First-principles data

* MgScGaO₄ (space group R3m), Au substituting for Mg, 1 in every 4 substituted: PBEsol substitution energy 7.4 eV
* GaAl₃N₄ (space group Cm): PBEsol a-axis lattice constant 11.45 Å, b-axis length 3.130 Å, cell length c 5.417 Å, density 4.013 g/cm³, mean nearest-neighbor separation 1.898 Å, lattice angle β of the conventional cell 118.2 degrees
* MgSnO₂ (space group Pm), neutral Mg vacancy (site 2 of 3), supercell of 24 atoms: rev-vdW-DF2 mean radial shift ⟨Δr⟩ of the defect's first neighbours (negative if inward) 0.207 Å, maximum host-atom displacement 0.888 Å
* BP, S substituting for P in a sheet, 1 in 16: MS2 (remark: doubtful) total magnetic moment per cell 1 Bohr magnetons
* InAlN₂ (space group Pmn2₁): PBE G_VRH 80.30 GPa, Young's modulus (Voigt–Reuss–Hill average) 204.8 GPa, VRH Poisson's ratio 0.276, empirical Vickers hardness estimate 12.12 GPa, longitudinal sound speed in the polycrystalline material 6.933 km/s, vt (polycrystal) 3.860 km/s
* PdPtTa₄S₄Se₈, 2D sheet: PBE mixing enthalpy ΔH_mix with respect to PdTa₂S₂Se₄ and PtTa₂S₂Se₄ in the same 2D structure -0.450 meV atom⁻¹
* Al2O3, (0001) film, about 11 Å thick, with Y for the outermost Al: PBE ionization potential (IP) 1.7 eV
* HfSnS2Se2 (space group P2/m), sheet, 2 layers: PBE+D3(BJ) work function φ 5.9 eV